BaHfAs2O8 in P-3 / PBEsol / ΔHf -2.28 eV atom⁻¹
RbAuS2 in Pmmm / PET-OMat-S (machine-learned potential) / ΔHf -0.58 eV atom⁻¹
Ba-Sr-Pd-Ga compound BaSrPd2Ga2 in P-3m1 / MACE-MPA-0 (machine-learned potential) / ΔHf -0.64 eV atom⁻¹
Zr-Co-Ni compound Zr2Co2Ni in Immm / PBEsol / ΔHf -0.35 eV atom⁻¹